Calculated properties

With SCAN0, we obtain for HgTl₂PbBr₄ [C2/m] a calculated band gap Eg of 3.34 eV.
With GLLB-SC, we obtain for GeSi₇ [Pmm2] (+3% strain applied along the [001] axis) a calculated band gap Eg of 0.69 eV.
With DFT-PBEsol, we obtain for Fe₅Si [C2/m] a calculated band gap Eg of 0.00 eV.
With DFT-HSE06, we obtain for L10 TaIr a calculated band gap Eg of 0.00 eV.
With DFT-HSE06, we obtain for AgHg₂BSe₄ [I4̄] (biaxially strained by -0.8% in the (001) plane) a calculated band gap Eg of 0.69 eV.
Calculations on LaPd₄Au [Cmmm] (in the LaPd₄Cu lattice) with DFT-HSE06 yield a calculated band gap Eg of 0.00 eV.
With HISS, we obtain for Sc3Pb [P63/mmc] a calculated band gap Eg of 0.00 eV.
With r2SCAN+rVV10, we obtain for Zr₄Te₇Se [P3m1] a calculated band gap Eg of 0.00 eV.